DFT results

1. Nb2CSe2, Si_C in a sheet, substitution level 1/9: hybrid DFT (HSE06) (remark: doubtful: the cells may differ in a second way, such as a distortion that only some of them made, so their differences needn't come from the stated change) DOS near EF (about ±0.4 eV) 0.122 states/eV per atom
2. SrNi2Al9 in P6/mmm, Pd substituting for Ni, 1 in 12: BEEF-vdW DOS near EF (about ±0.4 eV) 0.354 states/eV per atom